Calculated properties

DFT (LDA) run on Ga2Al2P3Sb (R3m, no. 160) finished: computed band gap = 0.00 eV
GFN1-xTB (tight binding) run on NaCl-type aluminum phosphide finished: total energy per atom referenced to the zinc-blende (B3) structure = 184.2 meV/atom